First-principles data

iridarsenite (iridium diarsenide) (P2_1/c), (001) face, As termination above As and Ir by r²SCAN -> surface formation energy 1.3 J/m²
HfCoP(001) surface (Pnma), Co termination above P by r²SCAN -> surface formation energy 2.3 J/m²